Computed values

| crystal | system | functional | remark | result |
|---|---|---|---|---|
| a-TiO2 (4.1 OH/nm²) | reaction O-H* + Mo(NMe2)4 → O-Mo(NMe2)3* + HNMe2 (Mo(NMe2)4 = tetrakis(dimethylamido)molybdenum), surface cell area 1.46 nm², p = 10 Pa | transition-state theory on optB88-vdW//r2SCAN+rVV10 | r2SCAN+rVV10 missed its lab check on sticking probabilities; a lower path may exist; an electron probably moves on adsorption; one patch of a glass that a learned potential made | base-10 logarithm of the per-site net rate in s⁻¹ at 150 °C, assuming no competing reactions 4.2; base-10 logarithm of the per-site net rate in s⁻¹ at 250 °C, assuming no competing reactions 4.1; base-10 logarithm of the per-site net rate in s⁻¹ at 350 °C, assuming no competing reactions 4.1; base-10 logarithm of the per-site net rate in s⁻¹ at 450 °C, assuming no competing reactions 4.1 |
| electron ionization of gaseous GaCl3(C2H4) with neutral loss of GaCl3 to leave C2H4⁺ and 2 free electrons | - | r2SCAN-D4//ωB97X-D3(BJ) | not checked against measurements | E_th (thermochemical, 0 K) 10.65 eV |